Simulation summary

Q: What does r²SCAN-D4//ωB97X-D3(BJ) give for the electron-induced dipolar dissociation of gaseous SeOF4 into F⁻ and SeOF3⁺ (remark: not checked against measurements)?
A: The thermochemical threshold energy at 0 K is 10.07 eV.

Q: What does r²SCAN give for a Zn atom (bonded to 4 O; 1.99 Å from the defect) at an O vacancy (charge +2; the missing O was bonded to 2 In and 1 Zn; nearest metals Zn at 2.0 Å, In at 2.1 Å, In at 2.3 Å, Zn at 2.7 Å and Zn at 3.1 Å) in amorphous InGaZnO4 (remark: such values missed their lab check; a learned potential made the glass)?
A: The quadrupole coupling C_Q of ⁶⁷Zn is 25.3 MHz and the field-gradient asymmetry η is 0.43.

Q: What does r²SCAN+rVV10 give for acetic acid adsorbed on hydroxylated bixbyite Y2O3(111), with 3.1 bridging OH per nm² (coverage 0.52 per nm², intact) (remark: at best metastable, as a reacted form is lower in r2SCAN+rVV10)?
A: The net Bader charge on the adsorbate is -0.28 e and the vacuum level shift on adsorption is 0.24 eV.

Task: estimate the PBE0-D3(BJ)/SMD//B3LYP-D4 result for the aqueous cleavage of the Si-N bond of Si(OH)3-NH2 (a cluster model of silicon nitride) by H3PO4 (1 further explicit water, etchant at 1 mol/L, associative path) (remark: this method missed its lab check; ωB97M-V's Si-N barriers are far below those from measured etch rates).
Answer: Gibbs energy barrier at 25 °C (largest rise from the reactants or any minimum reached first) 25.3 kJ/mol and log10 of the Eyring rate per bond in s⁻¹ (25 °C, 1 mol/L of etchant) 8.4